bare amorphous Al$_{2}$O$_{3}$ substrate, surface Al atom (bonded to 5 O; 2.5 Å below the adsorbate-free surface's top heavy atom) beside intact adsorbed RuCp2, adsorbed at a surface density of 0.90 × 10¹⁴ per cm² by PBEsol ΔSCF on r²SCAN+rVV10 geometries (remark: its lab check passed, but had no case like this; one small patch, and a learned potential made the glass; a bond of the surface opens) -> Al 2p3/2 relative binding energy (substrate line set to zero) 0.16 eV
AlN(0001), with three F for every four top Al atoms, surface Al atom (bonded to 3 N, and to Br of the adsorbate; 1.7 Å below the adsorbate-free surface's top heavy atom) beside reacted HBr (split into Br (on Al) and H (on F)), coverage 1.00 per nm² by PBEsol ΔSCF on r²SCAN+rVV10 geometries (remark: its lab check passed, but had no case like this; the slab has an unscreened polarization field; the slab's own field lowers the top's lines by roughly 0.55 eV against the substrate's; other products may be lower) -> Al 2p3/2 relative binding energy (substrate line set to zero) 0.24 eV